Simulation summary

| crystal | symmetry | theory | result |
|---|---|---|---|
| Na5InO4 | Pbca | r2SCAN+SOC | valence spin splitting 0.00 meV; valence spin splitting coefficient α 0.00 eV Å; conduction spin splitting 0.00 meV; conduction spin splitting coefficient α 0.00 eV Å |
| NiRuZnAl | F-43m | r2SCAN | electrons per atom (filled shells, Al 3p) 2.5; band centre from the Fermi level (filled shells, Al 3p) -3.88 eV |